Calculated properties

r²SCAN run on BaMgSbH (space group P4/nmm) finished: direction-averaged hole mass m_h (harmonic mean) = 0.440 m0, Voigt–Reuss–Hill shear modulus = 22.87 GPa, VRH Young's modulus = 55.63 GPa, C11 = 84.84 GPa, C12 = 13.29 GPa
DFT-LDA run on PdBiSn (space group R3m) (remark: doubtful) finished: Fermi-surface average of v_F = 7.851 10⁵ m/s
GFN1-xTB (tight binding) run on cubic BAs (space group F-43m) finished: electron band mass = 0.35 m0
r2SCAN+rVV10 run on C₃H₅N₃O₈ (space group #36), biaxially strained by -0.5% in the (001) plane (remark: doubtful) finished: electron band mass = 6.42 m0